Computed values

Cd2HgZn3Te6 (space group P3m1) was studied in ωB97X, where its calculated minimum direct band gap equals 5.283 eV. Nb2IrPt5 (space group I4/mmm) (-1% uniaxial strain along [100]) was studied in optB88-vdW, where its density of states N(E) averaged over approximately EF ± 0.2 eV equals 0.968 states/eV per atom. Within B1WC, ordered CdS0.25Se0.5Te0.25 (space group P-4m2) (at a pressure of 2 GPa) is found to have a calculated VBM–CBM gap of 1.3 eV. Within DFT-PBEsol, BaSrNBr (space group R3m) is found to have an elastic stiffness constant C33 of 92.96 GPa, an elastic stiffness constant C44 of 23.87 GPa, a Voigt-Reuss-Hill Poisson ratio ν_VRH of 0.275, an aggregate compressional wave velocity VP of 3.887 km s⁻¹, a speed of sound (shear waves, polycrystal) of 2.166 km s⁻¹ and a Debye temperature (elastic) of 243.7 K.